When ordered Mg$_{0.5}$Cd$_{0.5}$Te (space group No. 160) (-3% biaxial strain parallel to (0001)) is calculated with PBEsol, the directional harmonic mean hole mass ⟨1/m$_h$*⟩⁻¹ is 0.253 mₑ, the strain energy E$_s$ is 13.52 meV/atom and the average in-plane stress (σ$_{xx}$ + σ$_{yy}$)/2 (tensile > 0) is -2.117 GPa.
We ran PBEsol on In6AlP5As2 (space group R3m) (+1.5% biaxial strain in the (0001) plane) (remark: doubtful: the gap is so narrow that the bands may be inverted) and found that its directional harmonic mean hole mass ⟨1/m$_h$*⟩⁻¹ is 0.085 mₑ.
We ran PBEsol+D3(BJ) on a free-standing 2D crystal of indium monosulfide (remark: doubtful) and found that its directional harmonic mean hole mass ⟨1/m$_h$*⟩⁻¹ is 2.872 mₑ.
When KFeTe$_2$ (space group No. 15) is calculated with PBE (remark: doubtful: the gap is so narrow that the bands may be inverted), the directional harmonic mean hole mass ⟨1/m$_h$*⟩⁻¹ is 0.794 mₑ.
When cubic perovskite cesium tin bromide (+1% biaxial strain parallel to (110)) is calculated with PBEsol (remark: doubtful: the gap is so narrow that the bands may be inverted), the directional harmonic mean hole mass ⟨1/m$_h$*⟩⁻¹ is 0.031 mₑ.
When TiMoN$_2$O$_2$ (space group No. 12) (+0.5% biaxial strain parallel to (010)) is calculated with PBEsol (remark: doubtful), the directional harmonic mean hole mass ⟨1/m$_h$*⟩⁻¹ is 1.857 mₑ.
We ran r²SCAN on BHfN$_2$Cl (space group No. 119) and found that its directional harmonic mean hole mass ⟨1/m$_h$*⟩⁻¹ is 1.029 mₑ.
When ordered Ge$_{0.25}$Si$_{0.75}$O$_2$ (space group No. 5) (-0.5% biaxial strain parallel to (001)) is calculated with GLLB-SC, the directional harmonic mean hole mass ⟨1/m$_h$*⟩⁻¹ is 2.808 mₑ.
We ran LDA on TiSiC$_2$ (space group No. 156) (+2% biaxial strain parallel to (0001)) and found that its directional harmonic mean hole mass ⟨1/m$_h$*⟩⁻¹ is 4.245 mₑ.
We ran PBE on Sr$_2$H$_3$I (space group No. 164) and found that its directional harmonic mean hole mass ⟨1/m$_h$*⟩⁻¹ is 0.333 mₑ.
When scandium tantalate (space group No. 119) is calculated with GLLB-SC, the directional harmonic mean hole mass ⟨1/m$_h$*⟩⁻¹ is 2.168 mₑ.
We ran PBE+D3(BJ) on ordered Bi$_2$S$_{1.5}$Te$_{1.5}$ (space group No. 160) (remark: doubtful: the gap is so narrow that the bands may be inverted) and found that its directional harmonic mean hole mass ⟨1/m$_h$*⟩⁻¹ is 0.437 mₑ.
When ordered Ge$_{0.5}$Si$_{0.5}$O$_2$ (space group No. 173) (-1.5% biaxial strain parallel to (0001)) is calculated with PBE, the directional harmonic mean hole mass ⟨1/m$_h$*⟩⁻¹ is 2.148 mₑ, the strain energy E$_s$ is 1.898 meV/atom and the average in-plane stress (σ$_{xx}$ + σ$_{yy}$)/2 (tensile > 0) is -1.116 GPa.
We ran mBJ on TiSi$_2$GeO$_8$ (space group No. 2) (fixed SnSi$_2$GeO$_8$ cell) and found that its directional harmonic mean hole mass ⟨1/m$_h$*⟩⁻¹ is 1.795 mₑ.
When ZnTiO3 (space group C2/m) is calculated with PBE+D3(BJ) (remark: doubtful), the directional harmonic mean hole mass ⟨1/m$_h$*⟩⁻¹ is 2.399 mₑ.
We ran PBE on scandium aluminate (space group No. 12) (fixed ScGaO$_3$ cell) (remark: doubtful) and found that its directional harmonic mean hole mass ⟨1/m$_h$*⟩⁻¹ is 2.408 mₑ.
We ran vdW-DF-C09 on yttrium niobate (space group No. 65) and found that its directional harmonic mean hole mass ⟨1/m$_h$*⟩⁻¹ is 2.229 mₑ.
When In2Ga3AlN6 (space group Cm) is calculated with BLYP (remark: doubtful), the directional harmonic mean hole mass ⟨1/m$_h$*⟩⁻¹ is 0.389 mₑ.
We ran PBE on a free-standing 2D crystal of hafnium oxide and found that its directional harmonic mean hole mass ⟨1/m$_h$*⟩⁻¹ is 1.649 mₑ and its in-plane ⟨Y$_{2D}$⟩ is 157.3 N/m.
When ZrSiC2 (space group P63mc) (+1.2% biaxial strain in the (0001) plane) is calculated with PBE, the directional harmonic mean hole mass ⟨1/m$_h$*⟩⁻¹ is 0.760 mₑ.
When Sr$_2$HfSnO$_6$ (space group No. 87) is calculated with revTPSS (remark: doubtful), the directional harmonic mean hole mass ⟨1/m$_h$*⟩⁻¹ is 2.093 mₑ.
We ran PBE on Li4SrSe2I2 (space group P4/mmm) and found that its directional harmonic mean hole mass ⟨1/m$_h$*⟩⁻¹ is 0.690 mₑ.
When K3ScF6 (space group Fm-3m) (on the lattice of K3FeF6) is calculated with PBEsol (remark: doubtful), the directional harmonic mean hole mass ⟨1/m$_h$*⟩⁻¹ is 4.919 mₑ.
We ran PBE on InSc2AlN4 (space group P3m1) and found that its directional harmonic mean hole mass ⟨1/m$_h$*⟩⁻¹ is 0.806 mₑ.
We ran PBE+D3 on In$_2$Ga$_2$AlP$_5$ (space group No. 160) and found that its directional harmonic mean hole mass ⟨1/m$_h$*⟩⁻¹ is 0.199 mₑ.
When HfGe$_3$O$_8$ (space group No. 71) is calculated with PBEsol, the directional harmonic mean hole mass ⟨1/m$_h$*⟩⁻¹ is 1.559 mₑ.
When Cu$_3$NbS$_2$O$_2$ (space group No. 35) is calculated with PBEsol, the directional harmonic mean hole mass ⟨1/m$_h$*⟩⁻¹ is 1.277 mₑ.
We ran AM05 on Al3As2Sb (space group I-4m2) and found that its directional harmonic mean hole mass ⟨1/m$_h$*⟩⁻¹ is 0.207 mₑ, its shear modulus (VRH average) is 35.41 GPa, its polycrystalline Young's modulus (Hill) is 89.55 GPa, its elastic stiffness coefficient c$_{11}$ is 118.0 GPa and its elastic stiffness coefficient c$_{12}$ is 25.87 GPa.
We ran r²SCAN on ordered Sr$_{0.5}$Ca$_{0.5}$O (space group No. 166) (ε_[0001] = -1.2%, uniaxial) and found that its directional harmonic mean hole mass ⟨1/m$_h$*⟩⁻¹ is 0.887 mₑ, its strain energy E$_s$ is 1.136 meV/atom and its applied uniaxial stress (σ > 0 for tension) is -1.949 GPa.
We ran r²SCAN on ordered Hf$_{0.25}$Zr$_{0.75}$O$_2$ (space group No. 115) (+1.6% biaxial strain parallel to (001)) (remark: doubtful) and found that its directional harmonic mean hole mass ⟨1/m$_h$*⟩⁻¹ is 1.429 mₑ.
Experimentally, PbSe (Fm-3m) has a hole mass of 0.34 m_e (halite). We ran PBE on clausthalite (lead selenide) and found that its directional harmonic mean hole mass ⟨1/m$_h$*⟩⁻¹ is 0.131 mₑ.
We ran PBE+D4 on Na$_4$SrS$_2$F$_2$ (space group No. 123) and found that its directional harmonic mean hole mass ⟨1/m$_h$*⟩⁻¹ is 1.789 mₑ.